Simulation summary

Crystal, Space group, Method, Result, experimental value
NiCoFe2As8, P-1, r²SCAN, crystallographic density Dx 7.36 g cm⁻³; E_compound − E_competing phases 14 meV/atom; cohesive energy per atom 3.68 eV atom⁻¹; N(EF) 0.19 per eV per atom, -
layered LiCrO2, R-3m, r²SCAN, crystallographic density Dx 4.36 g cm⁻³; cohesive energy per atom 5.12 eV atom⁻¹, -
Ti9Na2N12, C2/m, r²SCAN, crystallographic density Dx 4.29 g cm⁻³; E_compound − E_competing phases 44 meV/atom; cohesive energy per atom 6.03 eV atom⁻¹; N(EF) 0.25 per eV per atom, -
MgRb4O3, P-1, r2SCAN+rVV10, crystallographic density Dx 3.90 g cm⁻³; cohesive energy per atom 3.26 eV atom⁻¹, -
Dy4O5S, P2/m, r²SCAN, crystallographic density Dx 8.05 g cm⁻³; E_compound − E_competing phases 76 meV/atom, -
Mo2NbCuSe6, P2/m, r2SCAN+rVV10, crystallographic density Dx 6.91 g cm⁻³; E_compound − E_competing phases 39 meV/atom; cohesive energy per atom 4.63 eV atom⁻¹, -
BaCsI3, Pnma, r²SCAN, crystallographic density Dx 3.90 g cm⁻³; E_compound − E_competing phases 33 meV/atom; cohesive energy per atom 3.25 eV atom⁻¹, "BaCsI3 (phase not stated): density = 4.8 g/cm³ (single crystal, Eu-doped)"
Ba6AsH6I3, R-3m, r²SCAN, crystallographic density Dx 4.70 g cm⁻³; E_compound − E_competing phases 11 meV/atom; cohesive energy per atom 3.28 eV atom⁻¹, -
PtSiS, P2_13, r2SCAN+rVV10, crystallographic density Dx 8.72 g cm⁻³; E_compound − E_competing phases 36 meV/atom; cohesive energy per atom 5.47 eV atom⁻¹, -
Hf7CaS12, C2/m, r²SCAN, crystallographic density Dx 6.56 g cm⁻³; E_compound − E_competing phases 5 meV/atom; cohesive energy per atom 5.95 eV atom⁻¹; N(EF) 0.45 per eV per atom, -
BaBiO3 (barium bismuthate), P-1, PBEsol, crystallographic density Dx 7.80 g cm⁻³; E_compound − E_competing phases 48 meV/atom, BaBiO3 (orthorhombic): density = 7.88 g/cm³
KBa7Sr7Cm(O2)16, P1, r²SCAN, crystallographic density Dx 5.27 g cm⁻³; E_compound − E_competing phases 48 meV/atom; cohesive energy per atom 4.58 eV atom⁻¹, -